DFT results

When the ligand redistribution AlF3(g) + SiH2I2(g) → AlF2I(g) + SiH2FI(g) is calculated with r2SCAN-D4//ωB97X-D3(BJ) (remark: not checked against measurements), the reaction enthalpy at 298 K is -19.4 kJ/mol. When the gas-phase silylation MoH2Cp2 + SiH4 → MoH(SiH3)Cp2 + H2 is calculated with r2SCAN-D4//ωB97X-D3(BJ) (remark: not checked against measurements), the reaction enthalpy at 298 K is -22.8 kJ/mol.